First-principles data

TaW₂B (space group Cmcm), (0 1 0) slab by DFT (PBEsol) -> electron work function 5.10 eV
Ta₂Nb₂Re₃ (space group I4/mmm), (1 1 0) slab by DFT (PBEsol) -> electron work function 4.69 eV
Cs₇Ag₄ (space group C2/m), (1 1 2) slab by DFT (PBEsol) -> electron work function 2.39 eV
Y₄C₅ (space group Pbam), (1 0 0) slab by DFT (r2SCAN) -> electron work function 3.39 eV
CsNdCuTe3 (space group Cmcm), (131) surface by r²SCAN+rVV10 -> electron work function 4.15 eV
ZrAg2 (space group I4/mmm), (001) surface by DFT (r2SCAN) -> electron work function 4.49 eV
GdFeNi4 (space group Cmmm), (131) surface by DFT (r2SCAN) -> electron work function 4.01 eV
ErNi₂P₂ (space group I4/mmm), (1 0 3) slab, no spin by DFT (r2SCAN) -> electron work function 4.06 eV
ScV4C4H (space group I4/m), (001) surface by DFT (r2SCAN) -> electron work function 3.67 eV
LiScAl2 (space group P4/mmm), (111) surface by r²SCAN+rVV10 -> electron work function 3.77 eV
Fe₃Ni (space group P4/mmm), (2 1 1) slab by DFT (r2SCAN) -> electron work function 4.33 eV
LiAg₃ (space group Pm3̄m), (2 2 1) slab by DFT (r2SCAN) -> electron work function 3.85 eV
SrNi₂Ge (space group R3̄m), (101̄4) slab, no spin by DFT (r2SCAN) -> electron work function 3.39 eV
Mo₅Ru₃Al₂ (space group P4/mmm), (1 1 0) slab by DFT (r2SCAN) -> electron work function 4.68 eV
WP (space group P6̄m2), (112̄2) slab by DFT (r2SCAN) -> electron work function 4.69 eV
CuBe (space group P2₁3), (2 1 0) slab by DFT (r2SCAN) -> electron work function 5.01 eV